PBEsol predicts that the (100) face of GdTe2 (P4/nmm, no. 129) (4.4 Å film) has a workfunction of 5.37 eV.